First-principles data

Q: What does DFT (r2SCAN) give for orthorhombic Ba$_2$CuO$_3$ (No. 71)?
A: The minimum matching area on SrTiO$_3$(001) within 2% lattice mismatch is 107 Å² and the misfit strain for the best simple lattice match to SrTiO$_3$(001) is 4.8 %.